Simulation summary

optB88-vdW gives Se substituting for As in Al4P2AsSb [Amm2] (1 in 6) a computed largest gap near E<sub>F</sub> of 0.451 eV and a computed energy gap between occupied and unoccupied states of 0.000 eV.

PBEsol gives Al5P2Sb3 [I-4m2] a volume per atom of 25.4 Å^3/atom.

Stillinger-Weber (force field) predicts that Hg<sub>4</sub>Zn<sub>5</sub>CdS<sub>6</sub>Te<sub>4</sub> [Cm, #8] has a volume per atom of 25.5 Å^3/atom.

MACE-MPA-0 (machine-learned potential) predicts that the (100) face of LaRhNiSi<sub>2</sub> [I-4m2, #119] (d<sub>slab</sub> = 6.1 Å) has an E<sub>surf</sub> of 1.29 J m⁻².

r²SCAN gives the (010) surface of NbCuTe2 [P21/m] (3.8 Å film) an E<sub>surf</sub> of 0.51 J m⁻².

PBEsol gives BaMgGa<sub>3</sub> [I-4m2, #119] a volume per atom of 23.0 Å^3/atom.

LDA predicts that P substituting for Te (site 1 of 2) in Hf5S2Se6Te2 [P3m1] (1 in 6) (remark: doubtful: it includes the strain energy of another functional's geometry) has an energy of substitution of 0.91 eV.

mBEEF gives Ga<sub>Al</sub> in TiRuRhAl [F-43m, #216] (substituted fraction x = 1/8) a density of electronic states g(E) within roughly 0.4 eV on either side of the Fermi level of 0.111 states/eV per atom.

PBEsol+D3(BJ) predicts that La<sub>3</sub>Au<sub>3</sub>As<sub>2</sub>PH<sub>3</sub> [R3, #146] has a volume per atom of 17.0 Å^3/atom.

HSE06 predicts that In<sub>Ru</sub> in marcasite-type ruthenium dinitride (substituted fraction x = 1/8) has a density of electronic states g(E) within roughly 0.4 eV on either side of the Fermi level of 0.136 states/eV per atom.

PBEsol predicts that Fe<sub>3</sub>As [Pm-3m, #221] has a lowest zone-center optical phonon frequency (negative if imaginary) of 141.6 1/cm.

HSE06 gives the (110) surface of Pd3CuIn2 [P4/mmm] (9.2 Å film) a computed E<sub>gap</sub> of 0.00 eV.

HSE06 predicts that the (11-20) face of BeCd<sub>3</sub>S<sub>2</sub>Te<sub>2</sub> [R3m, #160] (d<sub>slab</sub> = 6.3 Å) has an E<sub>surf</sub> of 0.28 J m⁻².

HSE06+D3(BJ) predicts that Co2AsTe2 [P63/mmc] has a computed E<sub>gap</sub> of 0.00 eV.

PBEsol predicts that neutral Vac<sub>Ag</sub> in Ti<sub>4</sub>AgIn<sub>3</sub> [I4/mmm, #139] (vs. pure elements, 32 atoms/cell) has a ΔE<sub>f</sub> of 1.94 eV.

HSE06+D3(BJ) predicts that As<sub>S</sub> (site 1 of 6) in NbWMoS<sub>6</sub> [P3m1, #156] (substituted fraction x = 1/24) has an energy of substitution of 2.39 eV.

PBEsol predicts that a neutral Cl interstitial in RbLi2YCl6 [R-3] (calculated in a cell of 40 atoms) has a maximum atomic displacement in the host lattice of 0.445 angstrom.

r2SCAN+D3(BJ)-ATM gives Bi<sub>Ga</sub> in α-gallium sesquioxide (substituted fraction x = 1/16) an energy of substitution of 4.13 eV.

r²SCAN gives As<sub>Te</sub> (site 2 of 2) in Ge<sub>6</sub>SSe<sub>3</sub>Te<sub>2</sub> [P1, #1] (substituted fraction x = 1/8) (remark: doubtful: it relaxed to a cell whose proportions differ from the given one's by over 8%) an energy of substitution of 0.37 eV.

r²SCAN gives TiV2Ag4 [I4mm] a crystal density of 8.252 g/cm3, a mean NN distance of 2.769 angstrom, a mean bond length at the Ti site for 14-fold coordination of 2.964 angstrom and a mean bond length at the V site for 14-fold coordination of 2.965 angstrom.

rMS-RPBEl predicts that Cd substituting for Ti in Ti2Ag [I4/mmm] (25% Cd) has a density of electronic states g(E) within roughly 0.4 eV on either side of the Fermi level of 0.977 states/eV per atom.

PBEsol gives Ba4Sn3Ge9 [Cm] a density of electronic states g(E) within roughly 0.4 eV on either side of the Fermi level of 0.428 states/eV per atom.

r2SCAN+SOC gives the (110) surface of TaV4Mo5 [P4/mmm] (8.7 Å film) a work function Φ of 4.64 eV.

r²SCAN predicts that Al<sub>Zn</sub> in Mg<sub>5</sub>Zn<sub>3</sub> [P6<sub>3</sub>/mcm, #193] (substituted fraction x = 1/12) has an energy of substitution of 0.38 eV.

PBEsol+D3(BJ) predicts that a (100)-oriented surface of RbK2I3 [Immm] (thickness t = 10.0 Å) has a valence band maximum below the vacuum level of 5.30 eV.

r2SCAN+D3(BJ) gives the (110) face of Ba<sub>2</sub>Pt<sub>3</sub> [Cmce, #64] (d<sub>slab</sub> = 9.7 Å) a density of electronic states g(E) within roughly 0.2 eV on either side of the Fermi level of 0.375 states/eV per atom.

HSE12s predicts that Mg<sub>Hf</sub> in Hf<sub>2</sub>Ge [I4/mcm, #140] (substituted fraction x = 1/16) has a density of electronic states g(E) within roughly 0.4 eV on either side of the Fermi level of 0.420 states/eV per atom.

GW (G0W0@PBE) predicts that MgCdZnSe<sub>3</sub> [Cm, #8] has a computed largest gap near E<sub>F</sub> of 2.148 eV and a computed energy gap between occupied and unoccupied states of 2.148 eV.

MS-B86bl gives GeSi<sub>6</sub>C<sub>6</sub>Sn [Cm, #8] a density of electronic states g(E) within roughly 0.4 eV on either side of the Fermi level of 0.075 states/eV per atom.

r2SCAN+rVV10 gives Sn<sub>Ga</sub> in Na<sub>3</sub>GaI<sub>4</sub> [I4/mmm, #139] (substituted fraction x = 1/4) (remark: doubtful) a computed largest gap near E<sub>F</sub> of 1.661 eV.

HSE06 predicts that Bi<sub>Pb</sub> in NiPbF<sub>6</sub> [R-3, #148] (substituted fraction x = 1/4) has a computed energy gap between occupied and unoccupied states of 0.726 eV, a net magnetic moment of the simulation cell (spin only) of 7.003 μB and a maximum atom-resolved spin moment of 1.788 μB.

PET-OMat-S (machine-learned potential) predicts that the (100) surface of Zr4N3 [I4/mmm] (11.4 Å film) has an E<sub>surf</sub> of 1.41 J m⁻².